{"formula": "free-standing (100) slab of antipolar orthorhombic (Pbca) ZrO2 with 6 cation layers", "case": "indexed on a 10.1 × 5.3 × 5.1 Å cell, with 2 × (O replaced by NH) on each face per 27 Å² cell", "xc": "r2SCAN+rVV10", "remark": "not checked against measurements; sensitive to the arrangement of H; the k-mesh can miss a band edge", "ionisation energy I (mean of top and bottom faces) [eV]": 5.61, "EA (average of both surfaces) [eV]": 1.94, "calculated band gap Eg (counting any surface states) [eV]": 3.67}
{"formula": "M-phase (P21/c) Hf0.5Zr0.5O2 (011) film with 8 layers of metal ions and vacuum on both sides", "case": "Hf and Zr in alternate planes, with 3 × (O replaced by NH) on each face per 38 Å² cell", "xc": "one-shot HSE06 on r2SCAN+rVV10 orbitals and geometries", "remark": "not checked against measurements; sensitive to the arrangement of H; the k-mesh can miss a band edge", "higher of the two faces' vacuum levels minus the valence band edge energy [eV]": 5.96, "ionization energy of the surface with the lower vacuum level [eV]": 5.93, "electron affinity (EA) at the higher-vacuum-level face [eV]": 1.19, "EEA on the low-vacuum-level side of the slab [eV]": 1.16, "calculated band gap Eg (counting any surface states) [eV]": 4.77}
{"formula": "polar o-phase (Pca21) HfO2 (001) film with 8 layers of metal ions and vacuum on both sides", "case": "polar axis c, with 1 × (OH⁻ added on the positive face and H⁺ added on the negative face) per 26 Å² cell", "xc": "one-shot HSE06 on r2SCAN+rVV10 orbitals and geometries", "remark": "this method missed its lab check; sensitive to the arrangement of H; the k-mesh can miss a band edge", "bulk-referenced ionization potential of the positively polarized surface [eV]": 7.74, "E_vac − E_VBM(bulk) at the negative polar surface [eV]": 7.45}